Calculated properties

At the PBEsol level, wurtzite indium phosphide (space group P6₃mc) ((11-20) biaxial strain, ε∥ = -2.4%, ε⊥ = 0) shows a total energy per atom referenced to zero strain of 15.80 meV atom⁻¹ and a half-trace of the in-plane stress tensor (compression negative) of -4.193 GPa.

According to MACE-MPA-0 (machine-learned potential), Ga4AlP3As2 (space group Imm2) has a Debye temperature from elastic wave velocities of 373.6 K.